## BaCClHf (R3m, no. 160), neutral carbon monovacancy, supercell of 28 atoms
DFT (PBE) results
mean density of states in a window of roughly ±0.4 eV centred on EF: 0.447 states/eV per atom